Computed values

With HSE06 hybrid DFT, we obtain for Cu3AgGe2S6 in P1, #1 a calculated electronic band gap of 1.45 eV.
Calculations on TiCoAgAl in P4mm, #99 with DFT (PBEsol) yield an atomic volume of 14.0 Å^3/atom.